r²SCAN+rVV10 gives a (110)-oriented surface of HfCoSi (space group F-43m) (6.1 Å thick layer) (remark: doubtful: it includes the strain energy of another functional's geometry) a surface energy σ of 2.24 J m⁻².

DFT-PBEsol gives the (100) surface of InBi (space group P4/nmm) (14.9 Å film) (remark: doubtful: it includes the strain energy of another functional's geometry) a surface energy σ of 0.50 J m⁻².

DFT-PBE gives the (11-20) surface of MoGeC2 (space group P3m1) (6.4 Å film) (remark: doubtful: it includes the strain energy of another functional's geometry) a surface energy σ of 1.77 J m⁻².

DFT (LDA) predicts that the (100) surface of RbGaF4 (space group I-4m2) (3.7 Å film) has a surface energy σ of 0.20 J m⁻².

DFT-PBEsol gives a (11-20)-oriented surface of GaAlPAs (space group P3m1) (7.9 Å thick layer) a surface energy σ of 0.73 J m⁻².

MACE-MPA-0 (machine-learned potential) gives a (001)-oriented surface of ullmannite (nickel antimonide sulfide) (11.7 Å thick layer) a surface energy σ of 0.52 J m⁻².

DFT-PBEsol gives a (001)-oriented surface of Ni3Al4 (space group C2/m) (9.0 Å thick layer) a surface energy σ of 1.63 J m⁻².

DFT-PBE predicts that a (001)-oriented surface of rutile-type vanadium difluoride (8.2 Å thick layer) has a surface energy σ of 0.96 J m⁻².

DFT-PBE predicts that a (100)-oriented surface of Ni3Cu (space group I4/mmm) (5.3 Å thick layer) has a surface energy σ of 2.06 J m⁻².

SCAN gives a (11-20)-oriented surface of Sn2GeSeTe2 (space group P3m1) (8.7 Å thick layer) (remark: doubtful: it includes the strain energy of another functional's geometry) a surface energy σ of 0.26 J m⁻².

DFT-PBE gives a (100)-oriented surface of SnGeO4 (space group Pmn21) (7.7 Å thick layer) (remark: doubtful: it includes the strain energy of another functional's geometry) a surface energy σ of 1.56 J m⁻².

WC gives a (001)-oriented surface of TiTa2Si6 (space group C222) (13.2 Å thick layer) (remark: doubtful: it includes the strain energy of another functional's geometry) a surface energy σ of 2.68 J m⁻².

DFT-PBE predicts that a (10-10)-oriented surface of AuCuSn2 (space group P-3m1) (3.7 Å thick layer) (remark: doubtful: it includes the strain energy of another functional's geometry) has a surface energy σ of 0.57 J m⁻².

DFT-PBEsol predicts that a (0001)-oriented surface of Li3Ga2 (space group R-3m) (9.2 Å thick layer) has a surface energy σ of 1.89 J m⁻².

SevenNet-0 (machine-learned potential) gives a (100)-oriented surface of PtNiGeSi (space group Pmn21) (3.5 Å thick layer) a surface energy σ of 1.03 J m⁻².

PBE+D3(BJ) gives a (11-20)-oriented surface of TlInP2 (space group R3m) (10.7 Å thick layer) (remark: doubtful: it includes the strain energy of another functional's geometry) a surface energy σ of 0.69 J m⁻².

MACE-MPA-0 (machine-learned potential) predicts that the (001) surface of NbPt2 (space group Immm) (4.2 Å film) has a surface energy σ of 1.89 J m⁻².

DFT-PBEsol gives a (110)-oriented surface of TiNbRu2 (space group P4/mmm) (4.4 Å thick layer) (remark: doubtful: it includes the strain energy of another functional's geometry) a surface energy σ of 2.55 J m⁻².

PET-MAD-S 1.6 (machine-learned potential) gives a (111)-oriented surface of beta-wolfram (6.9 Å thick layer) a surface energy σ of 3.86 J m⁻². In experiments on W (Im-3m), the mean surface energy is 3 J/m².

DFT (LDA) predicts that the (0001) surface of beta-Ge3N4 (space group P63/m) (6.2 Å film) (remark: doubtful: it includes the strain energy of another functional's geometry) has a surface energy σ of 2.28 J m⁻².

MS2 gives a (10-10)-oriented surface of SrMg2FeH8 (space group P-3m1) (7.8 Å thick layer) (remark: doubtful: it includes the strain energy of another functional's geometry) a surface energy σ of 0.53 J m⁻².

PW91 gives the (110) surface of zinc-blende CdS (space group F-43m) (6.2 Å film) (remark: doubtful: it includes the strain energy of another functional's geometry) a surface energy σ of 0.39 J m⁻².

DFT-PBEsol gives a (11-20)-oriented surface of Hg5Se2Te3 (space group R3m) (9.0 Å thick layer) a surface energy σ of 0.15 J m⁻².

PET-MAD-S 1.6 (machine-learned potential) predicts that the (100) surface of Ni2GeNb (space group Pmmn) (8.0 Å film) has a surface energy σ of 2.21 J m⁻².